Q: What does PBEsol give for Sc3S2 (R-3m, no. 166)?
A: The theoretical VBM–CBM gap is 0.00 eV.

Task: estimate the HSE03 result for NiCo7Ti4 (P2/m, no. 10).
Answer: N(E) within ~0.4 eV of EF 0.972 states/eV per atom

Task: estimate the HISS result for Ir2Si (P-62m, no. 189).
Answer: N(E) within ~0.2 eV of EF 0.726 states/eV per atom

Q: What does r2SCAN give for Al4Cu2PtIr (Cmm2, no. 35)?
A: The volumetric mass density is 9.537 g/cc, the average nearest-neighbor distance ⟨dNN⟩ is 2.565 Å, the a is 5.242 Å, the unit-cell edge length b is 7.868 Å, the cell length c is 5.255 Å and the mean distance between the platinum site and the 14 closest atoms is 2.794 Å.